Q: What does PBEsol on HSE06 geometries give for a C–Si defect pair (C_O–Si_Hf) in m-hafnium(IV) oxide (charge -1, spin 1/2, on the O site with 4 Hf at a mean 2.20 Å, about C1 symmetry, nucleus: Hf with 6 O at 2.02 to 2.31 Å and 1 C at 2.33 Å, 2.33 Å from the atom with the most spin) (remark: this charge is never the stable one; the isotropic part lacks core polarization)?
A: The isotropic component of the ¹⁷⁷Hf hyperfine tensor is 11.6 MHz and the ¹⁷⁷Hf anisotropic hyperfine parameter b (A∥ = a + 2b) is 2.75 MHz.